formula, symmetry, method, result
CuBi2, I4/mmm, PBE+D3(BJ), volume 23.9 Å³/atom
CaTiN2, P-6m2, r²SCAN, energy of formation -1.06 eV/atom